First-principles data

orthorhombic Rb2PdI3Cl (Amm2) was studied in HSE, where its computed smallest direct gap equals 1.99 eV.